Computed values

zero-bias MIM junction of FE Hf0.5Zr0.5O2(111) (Pca2_1) with Ru(0001) on both sides, 6 cation planes thick, ordered alloy, hcp Ru strained to fit the film, abrupt single-domain model, polarization counted from cubic fluorite, with Al in place of the metal of the electrode's first plane at its top interface, polarized toward the top interface, at the interface that the polarization points toward; r²SCAN+rVV10 (remark: not checked against measurements); areal density of contacts from the film's Hf to the electrode's Al: 11.0 per nm²; shortest length of contacts from the film's Hf to the electrode's Al: 3.04 Å; mean length of contacts from the film's Hf to the electrode's Al: 3.23 Å